Calculated properties

DFT-HSE06 gives MnNiAl2 in P4/mmm a N(E) within ~0.2 eV of EF of 0.250 states/eV per atom, a spin polarisation in the vicinity of the Fermi level of -14.78 % and a largest local magnetic moment (spin contribution) of 4.095 Bohr magnetons. BLYP gives Nb₈Au in I4/mmm, tetragonal a N(E) within ~0.2 eV of EF of 0.914 states/eV per atom. optB88-vdW gives Cu₅Sn in R32, rhombohedral (sheared by +2.25% between the [1-100] and [0001] axes) a N(E) within ~0.2 eV of EF of 0.279 states/eV per atom. BEEF-vdW predicts that Sc₃Cd₂In in P4/mmm, tetragonal (+2.4% (100) biaxial strain) has a N(E) within ~0.2 eV of EF of 1.067 states/eV per atom, an E(ε) − E(0) of 3.598 meV per atom and a ⟨σ∥⟩ (tension positive) of 1.254 GPa. HSE12s gives FePt₃ in I4/mmm, tetragonal (-0.75% (001) biaxial strain) a N(E) within ~0.2 eV of EF of 0.532 states/eV per atom, a spin polarisation in the vicinity of the Fermi level of -42.36 % and a largest local magnetic moment (spin contribution) of 3.905 Bohr magnetons. Experiment gives unstrained FePt3 (Cu3Au type, Pm-3m) an ordered moment of 3.3 μB (for Fe, atomically ordered, neutron diffraction). HSE12 predicts that PtPdSi2 in P4/mmm has a N(E) within ~0.2 eV of EF of 0.253 states/eV per atom and a ⟨vF⟩ of 11.59 10⁵ m/s. r2SCAN+rVV10 predicts that Ta₄Cr₂C₃ in P3m1, trigonal (remark: doubtful: the average over energy may be far from the value at the Fermi level itself, and can even change the other way) has a N(E) within ~0.2 eV of EF of 0.380 states/eV per atom. AM05 gives LaSr₃Pd in I4mm, tetragonal a N(E) within ~0.2 eV of EF of 1.080 states/eV per atom. DFT-r2SCAN gives TiTa2Ge6 in C222 (+1.6% uniaxial strain along [001]) a N(E) within ~0.2 eV of EF of 0.262 states/eV per atom and an applied uniaxial stress (σ > 0 for tension) of 5.503 GPa. rev-vdW-DF2 gives W₂VS₄Te₂ in P3m1, trigonal a N(E) within ~0.2 eV of EF of 0.277 states/eV per atom, a spin polarisation in the vicinity of the Fermi level of -27.92 % and a largest local magnetic moment (spin contribution) of 0.636 Bohr magnetons. DFT-PBEsol predicts that SrCaAu2Ga2 in P-3m1 (-3% uniaxial strain along [0001], other dimensions held) (remark: doubtful: the k-mesh, or the interpolation on it, may be too coarse) has a N(E) within ~0.2 eV of EF of 0.536 states/eV per atom. DFT-r2SCAN predicts that Sn₄C₅ in C2/m, monoclinic has a N(E) within ~0.2 eV of EF of 0.555 states/eV per atom. DFT-HSE06 gives In₃S₄ in Cmmm, orthorhombic (-3% axial strain in the [010] direction) a N(E) within ~0.2 eV of EF of 0.120 states/eV per atom. MS1 predicts that Ti₂Sn in P6₃/mmc, hexagonal (remark: doubtful: the average over energy may be far from the value at the Fermi level itself, and can even change the other way) has a N(E) within ~0.2 eV of EF of 0.487 states/eV per atom. SCAN gives TiMnRh₂ in P4/mmm, tetragonal (lattice fixed to that of ScMnRh₂) a N(E) within ~0.2 eV of EF of 0.231 states/eV per atom, a ⟨vF⟩ of 3.895 10⁵ m/s, a spin polarisation in the vicinity of the Fermi level of -3.08 % and a largest local magnetic moment (spin contribution) of 3.930 Bohr magnetons. HSE12s gives yttrium hexaboride in Pm-3m, cubic (+2% (110) biaxial strain) a N(E) within ~0.2 eV of EF of 0.110 states/eV per atom. rMS-RPBEl predicts that LaScP₂ in R-3m, rhombohedral has a N(E) within ~0.2 eV of EF of 0.098 states/eV per atom. WC predicts that Mg₂Al₆N in Fm-3m, cubic has a N(E) within ~0.2 eV of EF of 0.506 states/eV per atom. DFT-PBEsol gives Ce₂FeGe₄ in Amm2, orthorhombic (+2% axial strain in the [100] direction) a N(E) within ~0.2 eV of EF of 1.548 states/eV per atom, a spin polarisation in the vicinity of the Fermi level of -22.00 %, a largest local magnetic moment (spin contribution) of 0.946 Bohr magnetons, an E(ε) − E(0) of 3.925 meV per atom and an applied uniaxial stress (σ > 0 for tension) of 3.169 GPa. DFT-HSE06 gives Hf₂OCl₅ in I4/mmm, tetragonal (+1% (001) biaxial strain) a N(E) within ~0.2 eV of EF of 0.257 states/eV per atom. vdW-DF predicts that Y₂BiO₂ in I4/mmm, tetragonal has a N(E) within ~0.2 eV of EF of 0.130 states/eV per atom. PBEsol+SOC predicts that YFe2Al2 in I4/mmm has a N(E) within ~0.2 eV of EF of 1.151 states/eV per atom, a largest local magnetic moment (spin contribution) of 1.358 Bohr magnetons and a magnitude of the largest atomic orbital magnetic moment of 0.094 Bohr magnetons. LDA (VWN) predicts that VCrCo₆ in P-6m2, hexagonal has a N(E) within ~0.2 eV of EF of 0.975 states/eV per atom. DFT-PBEsol gives ordered Zr₀.₅Ti₀.₅Ir₃ in Fm-3m, cubic (+1.6% axial strain in the [001] direction) a N(E) within ~0.2 eV of EF of 0.721 states/eV per atom, an E(ε) − E(0) of 3.173 meV per atom and an applied uniaxial stress (σ > 0 for tension) of 4.559 GPa. DFT-PBEsol gives Pb₄HgTe₅ in I4/mmm, tetragonal (-2% (001) biaxial strain) a N(E) within ~0.2 eV of EF of 0.315 states/eV per atom, an E(ε) − E(0) of 9.681 meV per atom and a ⟨σ∥⟩ (tension positive) of -2.234 GPa. mBEEF gives TiPtAl₂ in P4/mmm, tetragonal a N(E) within ~0.2 eV of EF of 0.342 states/eV per atom and a ⟨vF⟩ of 4.441 10⁵ m/s. DFT-r2SCAN predicts that Sc₂PdNi₃Al₂ in P3m1, trigonal (remark: doubtful: the average over energy may be far from the value at the Fermi level itself, and can even change the other way) has a N(E) within ~0.2 eV of EF of 0.695 states/eV per atom. optB88-vdW predicts that Al4Ni3Ag in P-4m2 (+1.6% uniaxial strain along [001]) has a N(E) within ~0.2 eV of EF of 0.330 states/eV per atom. vdW-DF2 predicts that CoPtNi₂Ge₂ in P4mm, tetragonal has a N(E) within ~0.2 eV of EF of 0.712 states/eV per atom. SCAN gives Cs₃In₃As₂ in R-3m, rhombohedral a N(E) within ~0.2 eV of EF of 1.134 states/eV per atom. r2SCAN+SOC predicts that LuZn₂ in P6/mmm, hexagonal has a N(E) within ~0.2 eV of EF of 0.487 states/eV per atom and a ⟨vF⟩ of 6.779 10⁵ m/s. optPBE-vdW gives Ta3Cr2Mo4 in P-3m1 (+2.25% uniaxial strain along [1-100]) a N(E) within ~0.2 eV of EF of 0.616 states/eV per atom.